Calculated properties

PBEsol run on threefold-coordinated F in 4 nm HfO2 on 1.22 nm SiO2 with a +0.2 V dipole finished: equivalent oxide thickness (EOT) = 2.12 nm